Simulation summary

The band of the rock of CH3 bonded to Al (5 modes per cell) at the reacting site after the step O-SiMe3* + Al2Me6 → O-Al2Me5* + SiMe4 (earlier: SiMe3(NMe2) binds at O-H and loses NMe2 as HNMe2) on α-cristobalite SiO2(101) surface with 4.9 single silanol groups per nm² (computational cell 1.6 nm² in area) was studied in r²SCAN+rVV10 (remark: the product may have lower forms; less sure, as it couples to atoms that were held), where its contrib. of named motion to band equals 71 %.

Within r²SCAN+rVV10, the band of the skeletal bend at O bonded to Al, C and two Mo (mixed with the rock of CH3 bonded to C; one mode per cell) at the reacting site after the step AlMe2(OiPr) → AlMe(OiPr)* + Me* on clean Mo(110) surface (computational cell 1.1 nm² in area) (remark: the product may have lower forms) is found to have a contrib. of named motion to band of 32 %.